Simulation summary

Compound, Symmetry, Functional, Remark, "E_mix (ref. MnAu2Ag6 and FeAu2Ag6, both C2/m) [meV/atom]"
MnFeAu4Ag12, P-1, r²SCAN, doubtful: it includes the strain energy of another functional's geometry, -0.172